Relaxed structures from a DFT study of an In vacancy near the interface of Al2O3 on As-terminated In0.5Ga0.5As(001)

They can include metastable forms and reference structures, such as a clean host or a free molecule. Learned potentials proposed many of the starting structures, and made any amorphous part.

A periodic cell (Al58As56Ga24H4In23O81, net moment 1 μB), relaxed in r2SCAN:
246
Lattice="11.849 0 0 0 11.7451 0 -0.5169 -0.4714 31.2563" pbc="T T T"
As 4.133 4.538 0.132
As 0.967 0.686 0.232
As 8.123 7.658 0.253
As 10.747 4.884 0.358
H 5.214 5.582 0.367
As 7.987 1.509 0.514
As 0.775 6.529 0.547
As 3.428 9.339 0.655
As 9.73 9.469 0.676
In 0.037 2.756 1.46
In 5.751 8.609 1.572
In 5.841 2.819 1.693
Ga 2.669 11.46 1.683
Ga 9.063 5.919 1.84
Ga 8.537 11.216 1.889
Ga 2.609 5.564 1.974
In 0.006 8.618 2.112
As 9.617 1.608 2.469
As 4.175 1.252 3.001
As 7.357 4.48 3.053
As 4.142 7.105 3.169
As 1.41 3.964 3.34
As 7.193 9.893 3.357
As 10.167 7.216 3.538
As 1.409 10.332 3.54
Ga 8.572 2.832 4.481
Ga 2.844 2.53 4.727
In 5.679 5.688 4.718
Ga 2.795 8.624 4.693
In 5.673 11.579 4.657
In 11.742 5.565 4.791
Ga 8.76 8.666 4.934
As 1.369 0.891 5.84
As 10.27 10.33 5.865
As 7.376 1.278 6.023
As 4.171 4.094 6.132
As 10.053 4.058 6.081
As 1.467 7.125 6.162
As 7.338 7.084 6.185
As 4.204 10.026 6.166
In -0.111 2.483 7.401
In 11.603 8.709 7.462
Ga 2.759 11.497 7.541
Ga 8.813 11.484 7.458
In 5.799 2.67 7.606
Ga 2.799 5.6 7.572
Ga 8.723 5.596 7.587
In 5.781 8.573 7.67
As 1.394 4.088 8.936
As 4.162 1.195 9.036
As 10.088 1.212 8.998
As 4.142 7.064 9.047
As 10.097 7.133 8.986
As 1.426 10.021 9.037
As 7.407 10.107 9.02
As 7.356 4.175 9.076
In 11.657 5.592 10.431
Ga 2.794 2.703 10.457
Ga 8.765 2.707 10.472
Ga 2.772 8.528 10.496
Ga 8.731 8.607 10.489
In -0.162 11.513 10.491
In 5.792 11.513 10.537
In 5.726 5.636 10.552
As 1.404 1.298 11.944
As 1.377 7.053 11.945
As 4.197 9.969 11.94
As 7.39 1.313 11.975
As 4.128 4.139 12.01
As 10.104 4.132 11.986
As 7.33 7.148 11.96
As 10.102 10.072 11.994
Ga 2.815 11.515 13.261
Ga 8.783 -0.109 13.433
Ga 2.69 5.58 13.446
Ga 8.682 5.633 13.353
In 5.809 2.752 13.511
In -0.165 8.561 13.453
In 5.767 8.564 13.549
In -0.145 2.719 13.554
As 4.146 1.179 14.77
As 9.982 7.066 14.833
As 1.44 10.177 14.772
As 4.024 7.035 14.898
As 7.428 10.2 14.852
As 7.325 4.353 15.012
As 10.141 1.273 15.105
As 1.397 4.172 15.12
Ga 2.865 8.792 16.227
Ga 8.798 8.713 16.275
In 5.642 11.472 16.335
Ga 2.788 2.451 16.403
Ga 8.702 2.866 16.422
In 11.533 5.727 16.458
In 5.545 5.665 16.561
In -0.073 11.448 16.581
As 0.763 7.921 17.472
As 6.596 7.931 17.502
H 8.428 0.283 17.741
As 7.32 1.321 17.748
As 2.115 0.532 17.8
As 4.544 3.473 17.773
As 4.661 9.547 17.833
As 10.645 9.407 17.892
As 9.967 4.513 18.247
H 1.087 7.628 18.925
Al 2.997 3.993 19.436
O 9.625 -0.225 19.748
O 1.398 4.703 19.753
O 6.882 5.926 19.845
Al -0.178 3.784 19.859
Al 6.919 7.877 19.905
O -0.008 1.996 19.964
Al 8.639 5.744 19.988
Al 1.561 1.081 20.083
Al 7.466 1.767 20.167
O 6.939 9.656 20.174
O 4.541 0.401 20.314
O 8.769 7.525 20.424
Al 10.399 1.084 20.501
O 9.122 2.362 20.532
Al 8.34 10.7 20.516
O 3.818 5.208 20.55
Al 5.644 10.872 20.642
Al 4.511 2.027 20.721
O 2.733 2.536 20.663
O 6.127 2.836 20.704
Al 5.474 5.788 20.887
O 7.144 0.203 20.965
Al 2.127 5.891 21.036
O 5.456 7.557 21.093
O 1.125 -0.069 21.31
O 2.636 7.568 21.418
O 11.142 3.896 21.593
O 8.744 5.002 21.629
O 0.384 6.438 21.593
Al 9.835 8.294 21.684
O -0.317 8.939 21.864
O 9.113 9.922 21.908
Al 9.324 3.355 22.024
Al 4.151 8.364 22.015
O 4.745 10.085 22.029
O 10.483 0.785 22.287
O 6.236 5.172 22.42
Al 1.077 7.899 22.393
Al 0.629 10.45 22.393
O 4.426 2.708 22.478
Al 6.184 3.367 22.46
O 1.985 4.805 22.493
Al 0.181 5.034 22.618
O 7.797 2.597 22.69
Al 2.717 3.229 22.694
Al 7.92 5.949 22.941
O 9.287 7.215 23.017
O 1.919 9.448 23.048
Al 9.708 10.925 23.241
Al 11.412 1.893 23.328
O 1.243 2.471 23.295
Al 4.794 11.035 23.59
O 10.098 3.041 23.681
O 4.109 7.771 23.727
O 5.886 0.795 23.788
O 11.386 10.785 23.843
O 8.479 0.116 24.086
O 3.531 0.58 24.122
Al 7.444 1.561 24.088
O 1.247 7.324 24.085
O 7.088 7.127 24.232
O 6.114 3.188 24.326
O 11.429 5.222 24.305
O 8.307 4.906 24.415
O 6.135 10.073 24.398
Al 4.637 1.999 24.464
O 3.234 3.352 24.606
Al 8.795 7.784 24.643
Al 2.581 8.613 24.559
O 9.035 9.509 24.555
Al 5.399 7.236 24.797
Al 9.958 4.33 24.896
O 3.759 10.031 24.854
O -0.033 1.463 25.012
Al 7.707 10.524 25.008
Al 6.684 4.638 25.141
Al 1.52 2.462 25.181
O 5.139 5.525 25.298
Al 0.836 6.092 25.311
Al -0.15 -0.216 25.414
Al 3.002 -0.234 25.664
Al 3.604 4.673 25.791
O 7.825 1.681 25.936
O 2.505 5.978 25.937
O 1.341 10.818 25.946
O 9.536 7.05 26.004
Al 5.3 9.916 26.002
O 0.977 3.789 26.191
O 2.442 1.375 26.263
O 4.942 2.047 26.319
O 5.306 8.16 26.319
O 2.223 8.518 26.314
O 9.845 3.489 26.449
O 10.312 0.11 26.52
Al 9.486 1.711 26.643
O 7.085 10.324 26.644
O 6.839 4.115 26.795
O 0.312 6.761 26.874
O 4.395 11.186 26.89
Al 6.528 2.367 26.952
Al 10.623 7.595 27.24
O 11.141 9.307 27.274
Al 1.131 9.631 27.342
O 3.449 3.922 27.441
Al 3.451 2.104 27.525
Al 2.137 7.072 27.456
Al 1.101 3.739 27.94
Al 10.612 10.87 28.019
Al 5.201 7.711 28.054
Al 9.678 3.797 28.292
Al 6.763 4.971 28.33
O 3.814 6.636 28.253
Al 7.674 10.127 28.31
O 9.305 2.03 28.408
O 6.61 6.699 28.386
O 0.457 11.188 28.381
O 8.398 8.587 28.472
O 1.804 2.19 28.595
O 11.348 4.173 28.641
O 6.832 2.201 28.706
O 1.671 5.362 28.707
O 1.77 8.527 28.657
Al 4.732 11.304 28.656
O 8.467 5.01 28.756
O 10.368 6.833 28.849
O 4.712 9.251 28.808
O 9.045 11.216 28.763
O 4.4 1.438 28.905
Al 3.569 5 28.939
O 6.536 -0.42 29.042
O 5.357 4.315 29.144
Al 8.458 6.949 29.102
O 2.974 11.11 29.209
Al 8.009 0.914 29.3
Al 1.538 0.519 29.354
Al -0.103 5.765 29.406
Al 3.046 9.344 29.606
Al 5.405 2.621 29.759
H 9.467 9.466 30.527

A periodic cell (Al58As56Ga24H4In23O81, net moment 1 μB), relaxed in r2SCAN:
246
Lattice="11.849 0 0 0 11.7451 0 -0.5169 -0.4714 31.2563" pbc="T T T"
As 0.898 0.847 0.25
As 7.962 2.055 0.243
As 4.103 4.617 0.172
As 8.13 7.73 0.288
H 5.164 5.694 0.352
As 10.595 4.759 0.452
As 0.635 6.402 0.482
As 9.597 9.71 0.633
As 3.72 9.855 0.847
Ga 2.747 0.289 1.634
In 5.814 3.001 1.698
In 5.876 8.559 1.745
Ga 8.555 0.023 1.815
In 11.672 2.71 1.769
In 11.7 8.573 1.809
Ga 2.583 5.572 1.879
Ga 9.059 5.967 1.921
As 1.984 9.857 2.661
As 7.507 4.393 3.139
As 4.25 6.978 3.144
As 4.215 1.502 3.157
As 7.291 10.169 3.235
As 10.153 1.137 3.334
As 1.417 4.077 3.368
As 10.2 7.353 3.545
Ga 8.776 2.756 4.607
Ga 2.995 8.557 4.585
In 5.86 5.657 4.741
In 5.707 11.66 4.674
In 11.744 5.664 4.801
Ga 8.761 8.876 4.83
Ga 2.803 2.728 4.87
As 1.311 1.052 5.86
As 10.246 10.491 5.906
As 7.326 1.403 6.107
As 1.501 7.266 6.096
As 7.372 7.276 6.144
As 4.145 10.146 6.109
As 10.076 4.211 6.169
As 4.198 4.273 6.197
Ga 2.725 -0.067 7.522
Ga 8.784 -0.075 7.499
In -0.039 2.654 7.451
In 11.701 8.855 7.452
Ga 2.82 5.783 7.596
Ga 8.739 5.777 7.585
In 5.764 8.727 7.621
In 5.781 2.817 7.679
As 10.112 1.372 9.013
As 1.427 4.265 8.975
As 10.125 7.306 8.969
As 7.409 10.222 9.015
As 4.156 1.311 9.065
As 7.377 4.338 9.087
As 4.17 7.226 9.061
As 1.456 10.179 9.054
In 11.668 5.745 10.44
In -0.169 -0.101 10.503
In 5.806 -0.106 10.543
Ga 2.803 2.837 10.478
Ga 8.778 2.846 10.478
Ga 2.791 8.665 10.513
Ga 8.744 8.741 10.492
In 5.735 5.767 10.564
As 1.408 1.419 11.954
As 7.406 1.435 11.98
As 4.144 4.263 12.026
As 10.115 4.268 11.99
As 1.388 7.188 11.957
As 7.35 7.269 11.966
As 4.216 10.093 11.953
As 10.111 10.19 12.009
Ga 2.819 -0.118 13.265
Ga 8.786 0.001 13.445
Ga 8.687 5.745 13.368
In 5.818 2.857 13.52
Ga 2.694 5.697 13.45
In -0.163 8.67 13.472
In -0.146 2.834 13.556
In 5.781 8.672 13.555
As 4.156 1.273 14.772
As 1.458 10.274 14.781
As 4.035 7.143 14.9
As 9.993 7.162 14.857
As 7.439 10.295 14.868
As 7.337 4.445 15.023
As 10.147 1.373 15.107
As 1.405 4.275 15.12
Ga 2.871 8.879 16.247
In 5.643 -0.188 16.342
Ga 8.808 8.806 16.298
Ga 2.795 2.549 16.393
Ga 8.709 2.95 16.435
In 11.538 5.801 16.476
In -0.069 -0.209 16.576
In 5.535 5.743 16.553
As 0.775 7.998 17.48
As 6.604 7.989 17.511
H 8.431 0.352 17.726
As 7.323 1.389 17.742
As 2.123 0.615 17.782
As 4.552 3.547 17.759
As 10.665 9.493 17.909
As 4.689 9.622 17.855
As 9.981 4.524 18.242
H 1.113 7.72 18.933
Al 2.985 3.961 19.441
O 9.575 -0.252 19.751
O 1.382 4.667 19.769
O 6.858 5.895 19.837
Al -0.192 3.745 19.865
Al 6.897 7.837 19.914
O -0.03 1.955 19.976
Al 8.618 5.708 19.978
Al 1.551 1.054 20.083
Al 7.436 1.745 20.171
O 6.911 9.603 20.215
O 4.472 0.348 20.34
O 8.758 7.482 20.408
Al 10.372 1.044 20.502
O 9.103 2.328 20.53
Al 8.298 10.665 20.526
O 3.795 5.161 20.581
Al 5.585 10.811 20.614
O 2.717 2.507 20.673
O 6.073 2.792 20.716
Al 4.473 1.964 20.769
O 7.088 0.169 20.932
Al 5.452 5.741 20.885
Al 2.104 5.839 21.062
O 5.43 7.506 21.105
O 1.125 -0.125 21.289
O 2.61 7.513 21.447
O 11.118 3.861 21.595
O 8.715 4.955 21.613
O 0.36 6.391 21.625
Al 9.82 8.241 21.671
O -0.33 8.89 21.865
O 9.102 9.867 21.891
Al 9.308 3.319 22.022
Al 4.126 8.303 22.042
O 4.706 10.024 22.028
O 10.474 0.727 22.285
O 6.213 5.123 22.42
Al 1.054 7.849 22.423
Al 0.635 10.4 22.381
O 4.39 2.643 22.512
Al 6.153 3.321 22.472
O 1.956 4.755 22.519
Al 0.154 4.98 22.638
O 7.769 2.55 22.664
Al 2.682 3.182 22.725
Al 7.894 5.892 22.931
O 9.248 7.161 23
O 1.903 9.394 23.073
Al 9.716 10.852 23.22
Al 11.387 1.831 23.343
O 1.217 2.401 23.31
Al 4.764 10.962 23.588
O 10.078 2.989 23.681
O 5.864 0.73 23.757
O 4.08 7.711 23.758
O 11.387 10.724 23.832
O 8.444 0.01 24.017
Al 7.445 1.468 24.021
O 3.506 0.492 24.137
O 1.203 7.293 24.129
O 6.081 3.141 24.328
O 11.413 5.16 24.327
O 7.059 7.051 24.265
Al 4.606 1.925 24.438
O 8.283 4.844 24.394
O 6.102 9.989 24.389
O 3.194 3.279 24.622
Al 8.781 7.705 24.64
Al 2.55 8.554 24.604
O 9.032 9.427 24.551
Al 5.368 7.183 24.834
Al 9.927 4.281 24.906
O 3.739 9.953 24.88
O -0.059 1.387 25.026
Al 7.688 10.436 24.968
Al 6.651 4.615 25.12
Al 1.505 2.375 25.209
O 5.09 5.471 25.296
Al 0.789 6.053 25.341
Al -0.156 -0.302 25.412
Al 2.986 -0.32 25.695
O 7.87 1.646 25.814
Al 3.574 4.597 25.809
O 2.452 5.885 25.958
O 9.548 6.943 25.969
Al 5.291 9.843 26.012
O 1.321 10.715 25.972
O 0.951 3.675 26.234
O 2.425 1.281 26.293
O 4.913 1.926 26.27
O 5.292 8.091 26.38
O 2.213 8.418 26.383
O 10.291 0.015 26.493
O 9.829 3.438 26.453
Al 9.499 1.646 26.603
O 7.078 10.26 26.609
Al 6.526 2.302 26.771
O 6.795 4.067 26.767
O 0.268 6.678 26.93
O 4.356 11.055 26.94
Al 10.556 7.521 27.258
O 11.117 9.219 27.291
O 3.491 3.823 27.446
Al 1.105 9.528 27.384
Al 3.477 2.006 27.541
Al 2.114 6.938 27.508
Al 1.064 3.631 27.974
Al 10.586 10.796 27.999
Al 5.153 7.603 28.116
Al 9.654 3.684 28.306
O 3.797 6.491 28.281
Al 7.654 9.993 28.27
O 9.343 1.909 28.373
O 6.854 1.967 28.434
Al 6.725 4.829 28.358
O 8.37 8.437 28.369
O 0.42 11.104 28.417
O 6.547 6.563 28.465
O 1.818 2.113 28.612
O 11.315 4.077 28.683
O 1.653 5.263 28.692
O 1.709 8.404 28.738
O 9.01 11.091 28.727
Al 4.692 11.177 28.703
O 8.433 4.894 28.772
O 10.308 6.732 28.85
O 4.408 1.301 28.926
O 4.601 9.093 28.937
Al 3.594 4.84 28.974
O 6.49 11.108 29.044
Al 8.409 6.839 29.111
Al 7.973 0.783 29.221
O 5.399 4.061 29.212
Al -0.113 5.702 29.339
O 2.909 11.006 29.255
Al 1.501 0.464 29.366
Al 5.637 2.322 29.717
Al 2.944 9.252 29.684
H 9.481 9.414 30.448

A periodic cell (Al58As56Ga24H4In23O81, net moment 1 μB), relaxed in r2SCAN:
246
Lattice="11.849 0 0 0 11.7451 0 -0.5169 -0.4714 31.2563" pbc="T T T"
As 7.953 2.079 0.224
As 4.144 4.812 0.246
As 0.938 0.81 0.272
As 8.117 7.843 0.287
H 5.237 5.865 0.357
As 10.849 5.113 0.467
As 0.812 6.852 0.627
As 9.651 9.767 0.681
As 3.38 9.531 0.786
In 0.005 2.878 1.552
In 5.815 3.1 1.645
Ga 2.735 -0.012 1.663
Ga 8.499 0.029 1.71
In 5.748 8.804 1.66
Ga 9.075 6.121 1.875
Ga 2.652 5.824 1.967
In 11.766 8.962 2.202
As 4.293 1.42 2.985
As 10.039 1.487 3.007
As 7.486 4.532 3.087
As 7.319 10.194 3.224
As 1.498 4.143 3.307
As 4.206 7.26 3.259
As 10.215 7.376 3.589
As 1.576 10.628 3.662
In 5.754 -0.042 4.644
Ga 2.911 2.659 4.64
Ga 8.717 2.869 4.569
In 5.777 5.752 4.713
In -0.04 5.681 4.775
Ga 2.897 8.762 4.782
Ga 8.759 8.85 4.88
As 1.462 0.9 5.712
As 10.275 10.456 5.889
As 7.393 1.397 6.084
As 4.202 4.189 6.121
As 10.111 4.215 6.111
As 7.391 7.215 6.163
As 1.5 7.252 6.173
As 4.331 10.141 6.2
In 11.706 2.528 7.361
In 11.611 8.803 7.465
Ga 2.823 11.547 7.524
Ga 8.802 11.577 7.48
In 5.805 2.78 7.63
Ga 2.824 5.685 7.552
Ga 8.761 5.729 7.599
In 5.837 8.624 7.703
As 1.425 4.118 8.881
As 4.17 1.279 9.03
As 10.109 1.271 9.009
As 4.167 7.126 9.048
As 10.128 7.23 9.009
As 1.455 10.104 9.021
As 7.439 10.172 9.049
As 7.388 4.28 9.072
In -0.17 5.627 10.398
Ga 2.804 2.766 10.457
Ga 8.782 2.792 10.467
Ga 2.792 8.593 10.483
Ga 8.76 8.682 10.521
In -0.131 11.575 10.499
In 5.798 11.579 10.529
In 5.747 5.705 10.565
As 1.395 7.095 11.913
As 4.212 10.026 11.93
As 1.421 1.362 11.95
As 7.408 1.375 11.959
As 4.146 4.194 12.005
As 10.126 4.195 11.981
As 7.353 7.21 11.972
As 10.134 10.137 12.009
Ga 2.828 -0.183 13.255
Ga 8.793 -0.052 13.435
Ga 2.701 5.632 13.433
Ga 8.696 5.682 13.36
In -0.147 8.589 13.446
In 5.823 2.797 13.508
In 5.78 8.623 13.548
In -0.141 2.77 13.556
As 4.162 1.216 14.761
As 10.001 7.105 14.839
As 1.457 10.207 14.757
As 4.034 7.087 14.878
As 7.441 10.249 14.854
As 7.339 4.391 15.009
As 10.144 1.321 15.104
As 1.408 4.221 15.107
Ga 2.877 8.829 16.224
In 5.649 -0.235 16.341
Ga 8.808 8.752 16.277
Ga 2.801 2.498 16.383
Ga 8.705 2.902 16.437
In 5.536 5.7 16.538
In 11.544 5.753 16.466
In -0.068 11.477 16.556
As 6.606 7.948 17.495
As 0.778 7.951 17.466
H 8.428 0.317 17.746
As 4.551 3.517 17.742
As 2.119 0.562 17.763
As 7.317 1.351 17.755
As 4.679 9.57 17.829
As 10.662 9.441 17.888
As 9.977 4.503 18.237
H 1.11 7.673 18.92
Al 2.994 3.948 19.431
O 9.603 -0.263 19.749
O 1.39 4.661 19.755
O 6.862 5.891 19.83
Al -0.184 3.743 19.859
Al 6.903 7.837 19.903
O -0.025 1.955 19.959
Al 8.62 5.704 19.973
Al 1.551 1.046 20.06
Al 7.436 1.74 20.188
O 6.923 9.61 20.19
O 4.507 0.339 20.332
O 8.76 7.48 20.407
Al 10.383 1.044 20.502
O 9.106 2.323 20.528
Al 8.321 10.659 20.518
O 2.727 2.483 20.616
O 3.803 5.158 20.561
Al 5.62 10.817 20.648
O 6.065 2.782 20.723
Al 4.465 1.951 20.779
Al 5.455 5.744 20.878
O 7.119 0.162 20.958
Al 2.113 5.836 21.044
O 5.438 7.512 21.094
O 1.122 -0.122 21.277
O 2.623 7.512 21.429
O 11.124 3.862 21.588
O 8.719 4.957 21.609
O 0.368 6.393 21.604
Al 9.826 8.236 21.674
O -0.325 8.891 21.857
O 9.106 9.861 21.891
Al 9.311 3.32 22.017
Al 4.133 8.308 22.033
O 4.724 10.028 22.037
O 10.478 0.736 22.286
O 6.214 5.128 22.412
Al 1.067 7.853 22.399
Al 0.636 10.404 22.373
O 4.373 2.653 22.513
Al 6.148 3.326 22.474
O 1.96 4.759 22.507
Al 0.158 4.99 22.627
O 7.768 2.555 22.66
Al 2.685 3.205 22.792
Al 7.895 5.895 22.927
O 9.254 7.159 23.005
O 1.915 9.401 23.049
Al 9.716 10.843 23.225
Al 11.384 1.839 23.35
O 1.215 2.41 23.336
Al 4.767 10.971 23.599
O 10.079 3.002 23.675
O 4.086 7.718 23.746
O 5.864 0.746 23.753
O 11.392 10.728 23.826
O 8.449 0.009 24.02
Al 7.451 1.467 24.015
O 3.51 0.508 24.143
O 1.218 7.297 24.099
O 6.075 3.159 24.327
O 11.421 5.171 24.317
O 7.061 7.05 24.263
O 8.284 4.85 24.388
O 6.109 10.005 24.396
Al 4.608 1.938 24.453
O 9.036 9.424 24.549
O 3.19 3.298 24.642
Al 2.555 8.564 24.588
Al 8.788 7.7 24.652
Al 5.367 7.188 24.829
Al 9.932 4.299 24.897
O 3.741 9.963 24.874
O -0.084 1.395 25.04
Al 7.698 10.436 24.981
Al 6.652 4.632 25.122
Al 1.482 2.383 25.243
O 5.086 5.481 25.3
Al 0.792 6.082 25.328
Al -0.164 -0.301 25.412
Al 2.99 -0.307 25.698
O 7.869 1.659 25.804
Al 3.574 4.613 25.837
O 2.442 5.89 25.966
O 9.545 6.942 25.99
Al 5.296 9.847 26.016
O 1.321 10.732 25.963
O 2.423 1.292 26.305
O 4.907 1.96 26.278
O 0.931 3.675 26.269
O 9.824 3.448 26.437
O 5.293 8.093 26.369
O 2.207 8.429 26.354
O 10.276 0.004 26.487
Al 9.506 1.647 26.584
O 7.087 10.253 26.618
Al 6.528 2.324 26.762
O 6.801 4.09 26.771
O 0.272 6.703 26.902
O 4.376 11.084 26.92
Al 10.57 7.51 27.284
O 11.115 9.221 27.296
Al 1.106 9.541 27.37
O 3.478 3.848 27.472
Al 2.081 6.967 27.514
Al 3.46 2.031 27.559
Al 1.036 3.657 28.011
Al 10.584 10.795 28.001
Al 5.142 7.611 28.107
Al 9.637 3.697 28.267
O 3.772 6.511 28.281
Al 7.657 9.998 28.285
O 9.339 1.917 28.352
O 6.859 1.987 28.423
Al 6.713 4.843 28.372
O 8.378 8.446 28.387
O 0.415 11.124 28.406
O 6.538 6.576 28.484
O 1.809 2.129 28.633
O 11.282 4.067 28.716
O 1.727 8.442 28.704
O 9.014 11.098 28.738
Al 4.702 11.194 28.687
O 8.422 4.887 28.801
O 1.616 5.252 28.776
O 4.409 1.321 28.924
O 10.311 6.728 28.883
O 4.623 9.129 28.888
Al 3.546 4.878 29.004
O 6.501 11.139 29.039
Al 8.413 6.855 29.14
Al 7.977 0.795 29.201
O 5.385 4.071 29.224
O 2.92 11.036 29.22
Al 1.505 0.465 29.364
Al -0.214 5.646 29.552
Al 5.64 2.337 29.694
Al 2.967 9.285 29.665
H 9.652 9.444 30.529

A periodic cell (Al58As56Ga24H4In23O81, charge +1), relaxed in r2SCAN:
246
Lattice="11.849 0 0 0 11.7451 0 -0.5169 -0.4714 31.2563" pbc="T T T"
As 4.142 4.598 0.161
As 0.988 0.775 0.289
As 8.084 2.021 0.285
As 8.306 7.85 0.305
As 10.681 4.844 0.44
H 5.204 5.668 0.374
As 0.66 6.556 0.536
As 3.554 9.607 0.773
As 9.963 9.678 0.837
Ga 3.024 0.137 1.311
In 5.909 8.743 1.541
In 11.806 2.778 1.636
In 5.861 2.97 1.633
Ga 8.672 11.658 1.744
Ga 2.597 5.634 1.8
Ga 9.094 6.013 1.882
In 0.436 8.677 2.386
As 4.21 1.421 3.039
As 4.202 7.127 3.009
As 7.452 4.454 3.098
As 10.122 1.362 3.243
As 7.298 10.202 3.219
As 1.397 4.16 3.319
As 10.23 7.371 3.518
Ga 2.611 8.476 4.374
As 11.604 11.544 4.514
Ga 8.645 2.848 4.628
In 5.697 5.719 4.634
In 5.632 11.613 4.635
Ga 2.784 2.735 4.65
Ga 8.698 8.787 4.737
In 11.642 5.632 4.814
As 3.912 10.083 5.902
As 1.222 1.236 6.01
As 7.246 1.376 6.065
As 4.127 4.21 6.133
As 1.427 7.167 6.13
As 7.255 7.281 6.104
As 10.107 10.349 6.115
As 9.941 4.247 6.185
In 5.581 8.728 7.511
In 11.666 8.7 7.547
Ga 2.654 11.517 7.498
Ga 8.633 -0.014 7.575
In 5.708 2.791 7.646
In 11.578 2.772 7.588
Ga 2.766 5.705 7.587
Ga 8.592 5.798 7.59
As 4.039 1.274 8.983
As 1.36 4.254 9.01
As 4.095 7.192 9.029
As 10.002 7.258 9.004
As 7.263 10.186 8.957
As 10.007 1.339 9.085
As 7.275 4.314 9.08
As 1.368 10.13 9.078
In 5.696 -0.125 10.513
In 11.613 -0.136 10.546
Ga 2.723 2.785 10.478
Ga 8.666 2.845 10.514
In 11.577 5.728 10.479
Ga 2.734 8.62 10.52
Ga 8.623 8.73 10.487
In 5.654 5.756 10.567
As 4.151 10.063 11.943
As 1.345 1.389 11.965
As 7.299 1.407 11.965
As 4.072 4.227 12.003
As 10.04 4.235 12.005
As 1.319 7.168 11.96
As 7.27 7.247 11.969
As 10.01 10.159 11.998
Ga 2.764 -0.149 13.273
Ga 8.704 -0.012 13.441
Ga 2.631 5.664 13.444
Ga 8.623 5.726 13.375
In 5.749 2.845 13.529
In 11.61 8.655 13.473
In -0.207 2.81 13.575
In 5.717 8.66 13.568
As 4.104 1.249 14.768
As 9.933 7.141 14.85
As 1.39 10.254 14.77
As 3.976 7.114 14.883
As 7.374 10.285 14.867
As 7.285 4.424 15.02
As 10.084 1.345 15.1
As 1.354 4.256 15.114
Ga 2.821 8.862 16.227
Ga 8.744 8.785 16.287
In 5.59 -0.196 16.364
Ga 2.755 2.531 16.394
Ga 8.665 2.93 16.444
In 5.487 5.734 16.548
In 11.494 5.79 16.47
In -0.119 -0.223 16.582
As 0.726 7.986 17.465
As 6.558 7.975 17.5
H 8.408 0.326 17.722
As 4.538 3.531 17.725
As 2.092 0.587 17.763
As 7.299 1.364 17.764
As 4.628 9.593 17.833
As 10.608 9.474 17.887
As 9.98 4.507 18.241
H 1.055 7.702 18.918
Al 3.016 3.964 19.442
O 9.618 -0.227 19.743
O 1.415 4.678 19.762
O 6.883 5.912 19.825
Al -0.16 3.763 19.864
Al 6.921 7.858 19.904
O 0.005 1.976 19.972
Al 8.639 5.722 19.976
Al 1.578 1.067 20.075
Al 7.471 1.755 20.197
O 6.945 9.634 20.178
O 4.541 0.356 20.319
O 8.782 7.499 20.402
Al 10.41 1.066 20.506
O 9.138 2.347 20.53
Al 8.349 10.677 20.516
O 2.761 2.5 20.633
O 3.833 5.171 20.564
O 6.1 2.801 20.719
Al 5.654 10.841 20.662
Al 4.504 1.964 20.782
Al 5.485 5.762 20.884
O 7.151 0.179 20.972
Al 2.145 5.851 21.054
O 5.468 7.53 21.097
O 1.162 -0.108 21.285
O 2.655 7.526 21.434
O 11.152 3.884 21.593
O 8.745 4.971 21.608
O 0.405 6.405 21.617
Al 9.861 8.253 21.665
O -0.287 8.905 21.858
O 9.143 9.88 21.884
Al 9.346 3.338 22.024
Al 4.163 8.327 22.035
O 4.76 10.047 22.042
O 10.512 0.751 22.287
O 6.247 5.142 22.415
Al 1.101 7.865 22.41
Al 0.679 10.415 22.377
O 4.418 2.657 22.515
Al 6.187 3.341 22.474
O 1.998 4.766 22.513
Al 0.196 4.999 22.636
O 7.806 2.567 22.662
Al 2.725 3.208 22.776
Al 7.933 5.911 22.929
O 9.301 7.171 22.994
O 1.956 9.411 23.056
Al 9.758 10.864 23.219
O 1.258 2.415 23.334
Al 11.424 1.848 23.356
Al 4.816 10.982 23.606
O 10.118 3.013 23.684
O 4.128 7.728 23.746
O 5.912 0.753 23.765
O 11.435 10.745 23.826
O 8.497 0.029 24.028
Al 7.496 1.486 24.027
O 3.557 0.517 24.148
O 1.259 7.309 24.113
O 7.111 7.072 24.25
O 6.122 3.164 24.329
O -0.38 5.177 24.328
O 8.328 4.863 24.393
O 6.16 10.014 24.396
Al 4.659 1.944 24.457
O 9.086 9.441 24.543
O 3.242 3.299 24.639
Al 8.837 7.718 24.636
Al 2.604 8.572 24.588
Al 5.419 7.197 24.817
Al 9.976 4.311 24.908
O 3.791 9.971 24.88
O -0.033 1.406 25.046
Al 7.747 10.451 24.98
Al 6.702 4.631 25.127
Al 1.538 2.386 25.235
O 5.142 5.489 25.298
Al 0.845 6.082 25.334
Al -0.115 -0.293 25.413
Al 3.04 -0.301 25.699
O 7.923 1.674 25.823
Al 3.63 4.616 25.822
O 2.504 5.899 25.96
O 9.605 6.954 25.966
Al 5.35 9.855 26.015
O 1.371 10.74 25.969
O 2.477 1.299 26.31
O 4.972 1.963 26.289
O 0.999 3.685 26.262
O 5.356 8.099 26.361
O 2.268 8.437 26.359
O 10.329 0.018 26.495
O 9.885 3.464 26.455
Al 9.564 1.665 26.597
O 7.141 10.265 26.62
Al 6.588 2.331 26.793
O 6.852 4.098 26.779
O 0.331 6.703 26.92
O 4.434 11.099 26.917
Al 10.618 7.533 27.255
O 11.178 9.233 27.278
Al 1.163 9.542 27.368
O 3.542 3.845 27.463
Al 2.169 6.97 27.499
Al 3.532 2.027 27.554
Al 1.117 3.655 27.998
Al 10.635 10.797 27.997
Al 5.225 7.624 28.096
Al 9.717 3.711 28.297
O 3.861 6.519 28.279
Al 7.722 10.012 28.283
O 9.406 1.931 28.371
Al 6.795 4.869 28.37
O 8.461 8.466 28.374
O 0.463 11.12 28.416
O 6.924 2.011 28.465
O 6.619 6.603 28.498
O 1.865 2.127 28.64
O 11.372 4.096 28.713
O 1.71 5.284 28.722
O 1.794 8.436 28.71
Al 4.772 11.206 28.679
O 8.501 4.92 28.785
O 9.078 11.106 28.753
O 4.476 1.331 28.935
O 10.385 6.75 28.855
O 4.697 9.145 28.867
Al 3.646 4.874 28.976
O 6.566 11.155 29.042
Al 8.5 6.877 29.131
Al 8.043 0.801 29.219
O 5.466 4.101 29.228
O 2.975 11.043 29.202
Al 1.554 0.462 29.344
Al -0.056 5.72 29.392
Al 3.048 9.29 29.642
Al 5.688 2.363 29.719
H 9.764 9.521 30.649
